DFT results

crystal & system & method & remark & result \\
\hline
amorphous In-Ga-Zn oxide (In:Ga:Zn = 2:3:1) & O atom (bonded to 1 In, 1 Ga and 1 Zn; 2.92 Å from the defect) at an O vacancy holding one H (charge -1; as H on metal; the missing O was bonded to 2 In, 1 Ga and 1 Zn; nearest metals In at 2.1 Å, Zn at 2.1 Å, Ga at 2.3 Å, In at 2.9 Å and Ga at 3.4 Å) & LAK on r2SCAN geometries & such values missed their lab check; a learned potential made the glass; it may ionize in a larger cell; metals trap two of the electrons, and in HSE06 such forms are almost never as stable as charge +1 & oxygen-17 quadrupolar coupling C_Q 4.44 MHz \\
reaction SiH3Cl* → SiH2Cl* + H* on Si-terminated TaSi2(10-12) precovered with 7.9 CH3 per nm² & 1.53 nm² cell & harmonic transition-state theory on r2SCAN+rVV10//rev-vdW-DF2 & the same calculation in rev-vdW-DF2 missed its lab check on clean surfaces' barriers; the surface itself rearranges; the layer has a lower arrangement that the search missed & log10 kb (s⁻¹ per site, unit coverages) at 300 °C 1.6 \\
zinc-blende boron nitride & interstitial B, net spin 0 μB at charge +1 and 1 μB at charge 0, in a metastable form at charge 0 & HISS & such values missed their lab check & Franck–Condon energy EFC in final charge state +1, from the ground-state geometry of initial charge state 0 0.90 eV; Huang-Rhys parameter for charge state +1, from the relaxed geometry of charge state 0 9.0; effective vibrational energy ħΩ of the charge +1 state along the +1/0 configuration coordinate 93 meV; Franck–Condon energy EFC in final charge state 0, from the ground-state geometry of initial charge state +1 0.59 eV; Huang-Rhys parameter for charge state 0, from the relaxed geometry of charge state +1 6.2; effective vibrational energy ħΩ of the charge 0 state along the +1/0 configuration coordinate 83 meV \\
initially bare NbN(100) after substitution of 1.3 N/nm² by O & removal of one surface atom as NbO(g), 0.78 nm² cell & RPBE//r2SCAN+rVV10 & not checked against measurements; a rebuilt layer, which a real surface needn't reach; an upper bound & lowest removal energy found among the sites, with any ligands supplied by the surface 6.08 eV \\
β-Si3N4(0001) with NH2 and NH coverages of 6.0 and 6.0 nm⁻² & band of the N-H stretch of weakly hydrogen-bonded NH bonded to two Si (3 modes per cell) at the reacting site before the step N-H* + HfBr4 → N-HfBr3* + HBr, 1.5 nm² cell & rev-vdW-DF2 & - & average interatomic distance in the bonds that stretch 1.032 Å \\
diamond-structure Ge (Fd-3m) in which Mg replaces 0.781% of the atoms (N_Mg = 3.4×10²⁰ cm⁻³) & periodic array of neutral dopants, at the undoped r2SCAN lattice, no spin-orbit coupling, conduction band edge taken at L & r²SCAN & the same calculation in HSE06 missed its lab check & optical band gap widening (undoped host, same hole concentration, jellium background) 0.634 eV; hole optical mass in the jellium-doped pure host at equal carrier density 0.288 m_0; unscreened plasma energy of the undoped host at the same hole concentration with a jellium background 1.81 eV \\
polar o-Hf0.5Zr0.5O2 with 6.25% of the cations replaced by Al and 1.56% of the O sites left vacant as compensation & (001) film at +1% biaxial strain, one quasi-random Hf15Zr15Al2O63 cell, lowest unconstrained path found for polarization reversal in 32 formula units & r2SCAN+rVV10 & not checked against measurements; the path passes a structure below both polar states & activation barrier for ferroelectric switching 19.7 meV per formula unit \\
hydroxylated (0001) surface of α-Al2O3 with a bridging OH density of 15.3 nm⁻² & reaction O-AlMe(OiPr)* + OH → O-Al(OH)(OiPr)* + Me (ligand's substitution by a radical; following O-H* + AlMe2(OiPr) → O-AlMe(OiPr)* + CH4; the grafted Al is bonded to one O and one OH of the surface), 1.37 nm² cell & RPBE//r2SCAN+rVV10 & not checked against measurements; no saddle was found & effective energy barrier including the desorption step (largest climb from any state to any later state) 0.00 eV \\